Computed values

With r²SCAN, we obtain for interstitial C near the interface of SiO2 on 4H-SiC(1-100) (6.2 Å into the 4H-SiC from interface 2, bonded to 1 C + 2 Si at charge +2, bonded to 4 Si at charge -2) (remark: one site in one model; its depth differs with its charge; the same calculation in HSE06 missed its lab check) a transition level above valence band of 4H-SiC (0/-1) of 2.00 eV.